- GaMe3/Ni(100) (bare surface), coverage 1.04 per nm², reacted: split into GaCH3 (on Ni) and 2 × CH3 (on Ni), 2 Ga-C bonds opened: vdW-DF2 (remark: the same calculation in r2SCAN+rVV10 missed its lab check; other products may be lower) adsorption energy of the reacted state relative to the gas-phase molecule (negative if exothermic) -1.30 eV
- elementary step N₂H₄(ad) → NH₂NH(ad) + H(ad) on acac-modified Ir(111) (ligand density 1.9 nm⁻²), 1.61 nm² cell, acac: acetylacetonate: r2SCAN+rVV10//rev-vdW-DF2 (remark: the same calculation in rev-vdW-DF2 missed its lab check on clean surfaces' barriers; the clean surface's cell may differ in width) difference in gas-referenced transition-state energy between the covered and clean surfaces (covered − clean) 0.10 eV